Calculated properties

Formula, Symmetry, Method, ΔHf [eV/atom]
Sr2Cu2ZrSe5, C2/m, PBEsol, -1.29
LiCdBiF6, P3, r2SCAN, -2.67